DFT results

rev-vdW-DF2 gives the reaction Rh(PF3)* → Rh* + PF3* on Al/Rh-terminated RhAl(110) precovered with 7.9 P per nm² (1.01 nm² cell) (remark: the layer has a lower arrangement that the search missed; the surface itself rearranges; counts from the reactant's rearranged layer; the top may be too high, as its layer is in a higher form than the reactant's; the search may have missed a lower arrangement of the layer; the barrier may be too low, as DFT didn't follow the whole path) a length of the breaking Rh-P bond in the transition state of 3.32 Å, a magnitude of the imaginary vibrational wavenumber at the saddle point, slab kept rigid of 41 cm-1, a net QTAIM charge on the adsorbate in the transition state of -0.39 e and a ZPE difference between transition state and initial state of -0.03 eV.